According to r²SCAN+U+rVV10, Li₂NiCl₅ (space group Cmcm) has an electron density-of-states effective mass of 2.2 mₑ, a conduction-band effective DOS at room temperature of 8.1e+19 cm⁻³, an energy offset of the next same-spin conduction band of 0.84 eV, a hole effective mass m_h* of 2.2 mₑ, a valence-band density-of-states effective mass of 4.1 mₑ and an effective density of states in the valence band at room temperature of 2.1e+20 cm⁻³.

According to r²SCAN, rhombohedral aluminum trifluoride has an electron density-of-states effective mass of 0.55 mₑ, a conduction-band effective DOS at room temperature of 1e+19 cm⁻³, a hole effective mass m_h* of 5.5 mₑ, a valence-band density-of-states effective mass of 11 mₑ, an effective density of states in the valence band at room temperature of 8.7e+20 cm⁻³ and a VB1–VB2 splitting of 0.00 eV.

According to r²SCAN+rVV10, C₃₆H₂₈N₂NiO₂ (space group P1̄) has an electron density-of-states effective mass of 6.8 mₑ, a conduction-band effective DOS at room temperature of 4.4e+20 cm⁻³, an energy separation to the next conduction band of 0.05 eV, a hole effective mass m_h* of 8.4 mₑ, a valence-band density-of-states effective mass of 9.4 mₑ and an effective density of states in the valence band at room temperature of 7.2e+20 cm⁻³.

At the r²SCAN+U level, SrCo₂O₄ (space group Pmmn) shows an electron density-of-states effective mass of 1.6 mₑ, a conduction-band effective DOS at room temperature of 5e+19 cm⁻³, an energy separation to the next conduction band of 0.00 eV, a hole effective mass m_h* of 3.4 mₑ, a valence-band density-of-states effective mass of 9.2 mₑ and an effective density of states in the valence band at room temperature of 7e+20 cm⁻³.

According to r²SCAN, Ag₂SiS₃ (space group P2₁/c) has an electron density-of-states effective mass of 0.27 mₑ, a conduction-band effective DOS at room temperature of 3.6e+18 cm⁻³, an energy separation to the next conduction band of 0.96 eV, a hole effective mass m_h* of 2.0 mₑ, a valence-band density-of-states effective mass of 3.3 mₑ and an effective density of states in the valence band at room temperature of 1.5e+20 cm⁻³.

At the r²SCAN level, Sr₂Mn₂OSe₂F₂ (space group I4/mmm) shows an electron density-of-states effective mass of 2.6 mₑ, a conduction-band effective DOS at room temperature of 1.1e+20 cm⁻³, an energy offset of the next same-spin conduction band of 0.00 eV, a hole effective mass m_h* of 1.9 mₑ, a valence-band density-of-states effective mass of 5.2 mₑ and an effective density of states in the valence band at room temperature of 3e+20 cm⁻³.

According to r²SCAN+rVV10, (HCl)₂(Br₂) (space group P1̄) has an electron density-of-states effective mass of 7.7 mₑ, a conduction-band effective DOS at room temperature of 5.3e+20 cm⁻³, an energy separation to the next conduction band of 2.92 eV, a hole effective mass m_h* of 5.3 mₑ, a valence-band density-of-states effective mass of 9.2 mₑ and an effective density of states in the valence band at room temperature of 7.1e+20 cm⁻³.

According to r²SCAN, CsSrIrH₆ (space group P312) has an electron density-of-states effective mass of 0.67 mₑ, a conduction-band effective DOS at room temperature of 1.4e+19 cm⁻³, an energy separation to the next conduction band of 1.93 eV, a hole effective mass m_h* of 36 mₑ, a valence-band density-of-states effective mass of 33 mₑ and an effective density of states in the valence band at room temperature of 4.8e+21 cm⁻³.

At the r²SCAN+rVV10 level, C₁₂H₁₆Cl₂O₂ (space group P2₁/c) shows an electron density-of-states effective mass of 11 mₑ, a conduction-band effective DOS at room temperature of 9e+20 cm⁻³, an energy separation to the next conduction band of 0.00 eV, a hole effective mass m_h* of 9.6 mₑ, a valence-band density-of-states effective mass of 11 mₑ and an effective density of states in the valence band at room temperature of 8.9e+20 cm⁻³.

According to r²SCAN, GeSi₃ (space group P4̄m2) has an electron density-of-states effective mass of 0.36 mₑ, a conduction-band effective DOS at room temperature of 5.5e+18 cm⁻³, an energy separation to the next conduction band of 0.41 eV, a hole effective mass m_h* of 0.29 mₑ, a valence-band density-of-states effective mass of 0.81 mₑ and an effective density of states in the valence band at room temperature of 1.8e+19 cm⁻³.

At the r²SCAN+rVV10 level, Ba₃Ta₂S₈ (space group P2/m) shows an electron density-of-states effective mass of 0.51 mₑ, a conduction-band effective DOS at room temperature of 9.2e+18 cm⁻³, an energy separation to the next conduction band of 0.31 eV, a hole effective mass m_h* of 1.0 mₑ, a valence-band density-of-states effective mass of 1.0 mₑ and an effective density of states in the valence band at room temperature of 2.7e+19 cm⁻³.

According to r²SCAN+rVV10, Nb₃TeI₇ (space group P6₃mc) has an electron density-of-states effective mass of 1.3 mₑ, a conduction-band effective DOS at room temperature of 3.7e+19 cm⁻³, an energy separation to the next conduction band of 0.17 eV, a hole effective mass m_h* of 8.3 mₑ, a valence-band density-of-states effective mass of 13 mₑ and an effective density of states in the valence band at room temperature of 1.2e+21 cm⁻³.

At the r²SCAN level, LaBSe₃ (space group Pna2₁) shows an electron density-of-states effective mass of 7.9 mₑ, a conduction-band effective DOS at room temperature of 5.5e+20 cm⁻³, an energy separation to the next conduction band of 0.00 eV, a hole effective mass m_h* of 1.6 mₑ, a valence-band density-of-states effective mass of 1.5 mₑ and an effective density of states in the valence band at room temperature of 4.5e+19 cm⁻³.

At the r²SCAN+rVV10 level, ZnMnAl₄Se₈ (space group P4̄) shows an electron density-of-states effective mass of 0.64 mₑ, a conduction-band effective DOS at room temperature of 1.3e+19 cm⁻³, an energy offset of the next same-spin conduction band of 0.04 eV, a hole effective mass m_h* of 3.9 mₑ, a valence-band density-of-states effective mass of 5.8 mₑ and an effective density of states in the valence band at room temperature of 3.5e+20 cm⁻³.

At the r²SCAN+U level, La3MnGa5O14 (space group P321) shows an electron density-of-states effective mass of 30 mₑ, a conduction-band effective DOS at room temperature of 4.1e+21 cm⁻³, an energy offset of the next same-spin conduction band of 0.00 eV, a hole effective mass m_h* of 13 mₑ, a valence-band density-of-states effective mass of 11 mₑ and an effective density of states in the valence band at room temperature of 9.2e+20 cm⁻³.

According to r²SCAN+rVV10, KInTe₂ (space group I4/mcm) has an electron density-of-states effective mass of 0.30 mₑ, a conduction-band effective DOS at room temperature of 4e+18 cm⁻³, an energy separation to the next conduction band of 1.93 eV, a hole effective mass m_h* of 0.69 mₑ, a valence-band density-of-states effective mass of 1.9 mₑ and an effective density of states in the valence band at room temperature of 6.6e+19 cm⁻³.

At the r²SCAN level, Na₂PdF₄ (space group P2₁/c) shows an electron density-of-states effective mass of 33 mₑ, a conduction-band effective DOS at room temperature of 4.8e+21 cm⁻³, an energy separation to the next conduction band of 0.00 eV, a hole effective mass m_h* of 2.6 mₑ, a valence-band density-of-states effective mass of 7.5 mₑ and an effective density of states in the valence band at room temperature of 5.1e+20 cm⁻³.

According to r²SCAN+rVV10, CsCuInCl₆ (space group C2) has an electron density-of-states effective mass of 6.6 mₑ, a conduction-band effective DOS at room temperature of 4.3e+20 cm⁻³, an energy offset of the next same-spin conduction band of 2.61 eV, an absolute energy difference between the majority- and minority-spin conduction band edges of 2.48 eV, a hole effective mass m_h* of 27 mₑ and a valence-band density-of-states effective mass of 12 mₑ.

At the r²SCAN level, KCa₄(BO₃)₃ (space group Ama2) shows an electron density-of-states effective mass of 0.56 mₑ, a conduction-band effective DOS at room temperature of 1.1e+19 cm⁻³, an energy separation to the next conduction band of 0.57 eV, a hole effective mass m_h* of 5.1 mₑ, a valence-band density-of-states effective mass of 5.4 mₑ and an effective density of states in the valence band at room temperature of 3.1e+20 cm⁻³.

According to r²SCAN, LiBiCdF6 (space group P-31c) has an electron density-of-states effective mass of 0.74 mₑ, a conduction-band effective DOS at room temperature of 1.6e+19 cm⁻³, an energy separation to the next conduction band of 0.79 eV, a hole effective mass m_h* of 1.5 mₑ, a valence-band density-of-states effective mass of 2.3 mₑ and an effective density of states in the valence band at room temperature of 8.8e+19 cm⁻³.

At the r²SCAN+rVV10 level, Fr2PtS2 (space group Immm) shows an electron density-of-states effective mass of 4.3 mₑ, a conduction-band effective DOS at room temperature of 2.2e+20 cm⁻³, an energy separation to the next conduction band of 1.21 eV, a hole effective mass m_h* of 1.0 mₑ, a valence-band density-of-states effective mass of 1.0 mₑ and an effective density of states in the valence band at room temperature of 2.5e+19 cm⁻³.

At the r²SCAN level, ScP₂O₇ (space group P2₁) shows an electron density-of-states effective mass of 9.1 mₑ, a conduction-band effective DOS at room temperature of 6.8e+20 cm⁻³, an energy offset of the next same-spin conduction band of 0.00 eV, a hole effective mass m_h* of 5.3 mₑ, a valence-band density-of-states effective mass of 3.7 mₑ and an effective density of states in the valence band at room temperature of 1.8e+20 cm⁻³.

According to r²SCAN+rVV10, C₁₀H₂₄Br₃HgN (space group P1̄) has an electron density-of-states effective mass of 1.5 mₑ, a conduction-band effective DOS at room temperature of 4.8e+19 cm⁻³, an energy separation to the next conduction band of 0.28 eV, a hole effective mass m_h* of 1.9 mₑ, a valence-band density-of-states effective mass of 3.4 mₑ and an effective density of states in the valence band at room temperature of 1.6e+20 cm⁻³.

At the r²SCAN level, PtGeS (space group P2₁3) shows an electron density-of-states effective mass of 5.7 mₑ, a conduction-band effective DOS at room temperature of 3.4e+20 cm⁻³, an energy separation to the next conduction band of 0.00 eV, a hole effective mass m_h* of 0.37 mₑ, a valence-band density-of-states effective mass of 2.1 mₑ and an effective density of states in the valence band at room temperature of 7.5e+19 cm⁻³.